Computed values

| formula | space group | functional | result |
|---|---|---|---|
| HgP2 | I4122 | PET-MAD-S 1.6 (machine-learned potential) | Hill-averaged shear modulus GH 17.59 GPa; VRH-averaged elastic modulus E 46.31 GPa; C11 52.27 GPa; C12 32.69 GPa; C13 30.87 GPa; C33 95.74 GPa |
| Mg6ZnAl | Amm2 | HSE06 | computed band-gap energy 0.00 eV |